Computed values

zircon-type ZrSiO4, (v_Zr–H_i) defect complex, charge -1, C1 symmetry, local vibrational mode: the highest of 3, mainly a stretch of O-H / r²SCAN / harmonic wavenumber ν̃ 3527 cm-1 / harmonic wavenumber with deuterium substituted for the hydrogen atom of the defect 2572 cm-1 / harmonic vibrational frequency with ¹⁸O substituted for ¹⁶O at an O site 0.98 Å from the defect H atom 3515 cm-1
Ir(111), with a quarter layer of O in fcc hollows (2×2), band of the bend of CH bonded to two C, Ir and Pt (mixed with the bend of CH bonded to two C and Pt; C-C stretch of CH bonded to two C and Pt; the 2nd highest in wavenumber of 4 such; one mode per cell) at the reacting site after the step Pt(MeCp)Me3 → C9H15Pt* + H* (Pt(MeCp)Me3 dissociates at a C-H bond of the ring's methyl), simulation cell of 1.0 nm² / r²SCAN+rVV10 (remark: the product may have lower forms) / participation of the named motion in the band 39 %
RuTi (Pm-3m), K in solid solution, chemical potentials bounded by the elemental phases or spontaneous vacancy formation, competing compounds not considered / PBEsol on r²SCAN geometries (remark: the same calculation in r2SCAN missed its lab check; may not be converged with the cell's size; this route is in doubt) / activation energy for Ti-vacancy-mediated diffusion at equilibrium under Ru-rich conditions, referenced to the most stable site 4.84 eV / Q (V_Ti mechanism, equilibrium, Ti-rich, from the most stable site) 7.13 eV
pristine (10-10)-oriented slab of wurtzite-phase ZnO, surface Zn atom (bonded to 3 O, and to Cl of the adsorbate; 0.1 Å above the adsorbate-free surface's top heavy atom; one of 3 alike) beside the adsorbed product of the step TiCl3* → TiCl2* + Cl* (earlier: TiCl4 dissociates at its bond to Cl), at a coverage of 0.75/nm² / PBEsol ΔSCF on r²SCAN+rVV10 geometries (remark: its lab check passed, but had no case like this; the product may have lower forms) / binding energy offset of the zinc 2p3/2 photoemission peak from the substrate's own peak 0.58 eV
amorphous In-Ga-Zn oxide (In:Ga:Zn = 1:2:1), O atom (bonded to 2 In and 2 Zn; 3.93 Å from the defect) at interstitial H (charge -1; as a hydroxyl; nearest metals Ga at 2.3 Å, Ga at 2.3 Å, Zn at 2.8 Å, Zn at 3.0 Å and In at 3.0 Å) / LAK on r²SCAN geometries (remark: such values missed their lab check; a learned potential made the glass; metals trap two of the electrons, and in HSE06 such forms are almost never as stable as charge +1; includes a lasting rearrangement of the glass) / ¹⁷O QCC (C_Q) 2.27 MHz
GaN, (F_N–Fe_Ga) defect complex, charge +2, spin 5/2, about Cs symmetry, nucleus: Fe with 3 N at 1.91 to 1.92 Å and 1 F at 2.10 Å, part of the defect and with the most spin / HSE (remark: transition-metal guests' couplings missed their lab check; the orbital term is left out, and may be large) / isotropic ⁵⁷Fe hyperfine coupling constant A_iso -7.95 MHz / ⁵⁷Fe dipolar hyperfine parameter A_dip (A∥ = A_iso + 2A_dip) -0.19 MHz
polar orthorhombic Hf0.5Zr0.5O2 (S.G. 29, Pca21), 1.56% O site vacancies, uncompensated, (001) film, 0% biaxial strain, Hf16Zr16O63 SQS cell, homogeneous polarization switching with polar and spacer layers interchanged / r²SCAN (remark: the same calculation in r2SCAN+rVV10 missed its lab check; real films switch at far lower fields) / intrinsic coercive field from the maximum slope of the switching path, forward 14.2 MV/cm / ideal coercive field from the steepest point of the switching energy profile, backward 11.7 MV/cm
PF3* dissociation to PF2* and F* on Mo/Si-terminated t-MoSi2(110) / harmonic transition-state theory on r²SCAN+rVV10//rev-vdW-DF2 (remark: the same calculation in rev-vdW-DF2 missed its lab check on barriers) / log10 kf(200 °C) in s⁻¹ 3.4 / log10 kf(300 °C) in s⁻¹ 5.0 / log10 kf(400 °C) in s⁻¹ 6.1 / base-10 logarithm of the per-site reverse rate constant in s⁻¹ at 300 °C and unit coverages 8.0 / reactive sticking coefficient at 300 °C (log10) 0.0
single interstitial Rh atom in a-GeSe, charge state +1, averaged over cells / PBEsol on r²SCAN geometries (remark: not checked against measurements; a learned potential made the glass; a saddle is unconfirmed; charge or spin leaves the guest in some cells) / migration barrier over 10 Å from the lowest-energy site 2.00 eV
amorphous InGaZnO4 surface with 6.9 OH groups per nm², band of the Ga-O stretch of OH bonded to Ga (one mode per cell) at the reacting site before the step O-SiH3* + H2O → O-SiH2(OH)* + H2 (earlier: SiH3(NiPr2) binds at O-H and loses NiPr2 as HNiPr2), simulation cell of 1.2 nm² / GGA-PBEsol (remark: not checked against measurements; one small patch, and a learned potential made the glass) / out-of-plane IR intensity per cell 9.4 km/mol
amorphous InGa3Zn2O8 with an amorphous HfO2 overlayer, N on O's site with added H (charge 0; 4.9 Å into the amorphous InGa3Zn2O8 from the interface; nearest its centre are Zn at 0.8 Å, O at 1.5 Å and H at 2.1 Å) in a stack / PBEsol on HSE06 geometries (remark: atoms' shifts narrowly missed their lab check; one small model of the interface; includes a wider rearrangement of the stack) / defect-induced Zn 2p BE shift in the initial-state approximation (one atom, 0.8 Å from the defect center) 0.67 eV / defect-induced O 1s BE shift in the initial-state approximation (one atom, 1.5 Å from the defect center) 0.65 eV / defect-induced O 1s BE shift in the initial-state approximation (one atom, 2.3 Å from the defect center) 0.01 eV / defect-induced Ga 2p BE shift in the initial-state approximation (one atom, 2.5 Å from the defect center) -0.41 eV / defect-induced Ga 2p BE shift in the initial-state approximation (one atom, 2.7 Å from the defect center) 0.30 eV / defect-induced Ga 2p BE shift in the initial-state approximation (one atom, 2.8 Å from the defect center) -0.20 eV
reaction Al(Me-amd)I2* → Al(Me-amd)I* + I* on Al/Cu-terminated η2-CuAl(001) (axes b < c < a), Me-amd: N,N'-dimethylacetamidinate / harmonic transition-state theory on rev-vdW-DF2 (remark: this method missed its lab check on barriers) / log10 kf(200 °C) in s⁻¹ 10.8 / log10 kf(300 °C) in s⁻¹ 11.0 / log10 kf(400 °C) in s⁻¹ 11.2 / base-10 logarithm of the per-site reverse rate constant in s⁻¹ at 300 °C and unit coverages 9.0 / reactive sticking coefficient at 300 °C (log10) 0.0